First-principles data

r2SCAN meta-GGA predicts that Ti2CO [R-3m] has a density of 5.14 g/cm^3, a formation energy with respect to competing phases of -9 meV atom⁻¹, an atomization energy per atom of 6.90 eV/atom and a total density of states (TDOS) at EF of 0.41 per eV per atom.